First-principles data

Calculations on substitutional S on the Cu site at the coincidence-site interface of Al-terminated θ-CuAl<sub>2</sub>(001) and O-terminated α-quartz SiO<sub>2</sub>(0001) (one solute per 1.08 nm² of interface, lattice-matched at 3:5 surface cells with a 15° twist, mismatch strain of 3.5% and -0.4% taken up by SiO<sub>2</sub>) with PBEsol (remark: not checked against measurements; an idealized interface, with no sites tried inside the SiO2; the partner has distorted; the solute relaxes over 1 Å off that site) yield a segregation energy from its most stable form, off the lattice sites beside an empty Cu site, in bulk CuAl2 (negative if bound) (most stable site) of -2.25 eV.